Formula & Symmetry & Case & Method & Remark & Defect formation enthalpy ΔH$_f$ [eV] \\
\hline
holmium iron carbide (HoFeC$_2$) & Amm2 & neutral C vacancy, C-rich growth conditions & DFT-r2SCAN & - & 1.2 \\
lanthanum titanium oxide (La$_4$Ti$_3$O$_{12}$) & R$\bar{3}$ & neutral O vacancy, 18f position, fractional coordinates -0.0, 0.44, 0.29, oxygen-rich environment & DFT-r2SCAN & - & 6.1 \\
Ag$_2$CuPS$_4$ & I$\bar{4}$ & neutral Ag vacancy, 2c position, (x, y, z) = (0, 0.5, 0.25), silver-rich environment & DFT-r2SCAN & - & 0.4 \\
intermetallic Sc$_5$Bi$_3$ & Pnma & neutral Sc vacancy, 4c position, (x, y, z) = (0.23, 0.25, 0.32), scandium-rich environment & DFT-r2SCAN & - & 1.0 \\
rock-salt PbSe & Fm-3m & neutral Se vacancy, Se-rich & r2SCAN+rVV10 & - & 2.6 \\
SrMg$_3$SiN$_4$ & I4$_1$/a & neutral N vacancy, 16f position, fractional coordinates 0.08, 0.07, 0.69, nitrogen-rich environment & DFT-r2SCAN & - & 4.4 \\
Lu6IrO12 & R-3 & neutral Lu vacancy, Lu-rich & DFT-r2SCAN & - & 13.4 \\
CrB-type scandium monosilicide & Cmcm & neutral Si vacancy, Si-rich growth conditions & DFT-r2SCAN & - & 2.6 \\
langasite-type calcium tantalum gallium silicate & - & neutral Ta vacancy, Ta-rich growth conditions & DFT-r2SCAN & - & 16.0 \\
ordered Zr$_{0.125}$Ti$_{0.875}$N & Fm$\bar{3}$m & neutral Ti vacancy, Wyckoff 24d, x = 0, y = 0.25, z = 0.25, titanium-rich growth & DFT-r2SCAN & - & 2.8 \\
magnesium palladium phosphide (MgPd$_5$P) & P4/mmm & neutral Pd vacancy, Wyckoff 4i, x = 0, y = 0.5, z = 0.3, palladium-rich growth & DFT-r2SCAN & - & 1.4 \\
Sr3AlSb3 & Cmce & neutral Sb vacancy, site 8f at 0 0.21 0.39, Sb-rich & r2SCAN+rVV10 & - & 3.0 \\
B2 TiRu & Pm$\bar{3}$m & neutral Ru vacancy, Ru-rich growth conditions & DFT-r2SCAN & - & 2.9 \\
yttrium iridium germanide (YIrGe$_2$) & Immm & neutral Y vacancy, Wyckoff 4i, x = 0, y = 0, z = 0.21, yttrium-rich growth & DFT-r2SCAN & - & 4.0 \\
alpha-dinickel orthosilicate & - & neutral Ni vacancy, 4a site (0, 0, 0), Ni-rich conditions & r2SCAN+U & - & 4.7 \\
distrontium stannate (Sr$_2$SnO$_4$) & Cmce & neutral Sn vacancy, Sn-rich growth conditions & DFT-r2SCAN & - & 10.1 \\
2H-copper(I) gallium oxide & P6$_3$/mmc & neutral O vacancy, O-rich growth conditions & DFT-r2SCAN & - & 5.0 \\
LaFe9Si4 & I4/mcm & neutral La vacancy, La-rich & DFT-r2SCAN & - & 4.9 \\
CaIn2 & P63/mmc & neutral In vacancy, In-rich & DFT-r2SCAN & - & 1.7 \\
uranium nickel arsenide (UNi$_2$As$_2$) & P4/nmm & neutral U vacancy, U-rich growth conditions & DFT-r2SCAN & - & 2.9 \\
rock-salt yttrium(III) nitride & - & neutral N vacancy, N-rich growth conditions & DFT-r2SCAN & - & 2.9 \\
intermetallic Pu$_4$Fe$_3$Al$_{16}$ & P4/mmm & neutral Al vacancy, 4j, frac. coords. 0.28 0.28 0, μ_Al at the Al-rich limit & DFT-r2SCAN & ends as Fe on Al's site beside a vacancy of Fe & 1.6 \\
niobium sulfide (Nb$_3$S$_4$) & P6$_3$/m & neutral S vacancy, S-rich chemical potential, lattice site 2c, frac. coords. [1/3, 2/3, 0.25] & DFT-r2SCAN & - & 3.5 \\
magnesium germanium diphosphide (MgGeP$_2$) & I$\bar{4}$2d & neutral Ge vacancy, Ge-rich growth conditions & DFT-r2SCAN & ends as P on Ge's site beside a vacancy of P & 2.1 \\
strontium vanadate fluoride (Sr$_5$V$_3$O$_{12}$F) & P6$_3$/m & neutral vanadium vacancy, V-rich growth conditions & DFT-r2SCAN & - & 13.2 \\
half-Heusler ScAuSn & - & neutral Sc vacancy, Sc-rich growth conditions & DFT-r2SCAN & - & 3.1 \\
stannite Cu$_2$HgSnS$_4$ & - & neutral Cu vacancy, Cu-rich growth conditions & DFT-r2SCAN & - & 0.8 \\
TeSe$_2$ & C2 & neutral Te vacancy, Te-rich growth conditions & r2SCAN+rVV10 & ends as Se on Te's site beside a vacancy of Se & 1.4 \\
y-YPS & - & neutral O vacancy, 2e site (0.99, 0.25, 0.34), under O-rich conditions & DFT-r2SCAN & - & 5.9 \\
Y8SiTe3Se3 & R-3m & neutral Y vacancy, site 6c at 0 0 0.26, Y-rich & r2SCAN+rVV10 & - & 1.1 \\
Nb4Cr2Si5 & Ibam & neutral Si vacancy, site 8j at 0.08 0.57 0, Si-rich & DFT-r2SCAN & - & 2.0 \\
C$_2$H$_5$KN$_3$O$_4$PS & P$\bar{1}$ & neutral P vacancy, P-rich growth conditions & r2SCAN+rVV10 & - & 5.0 \\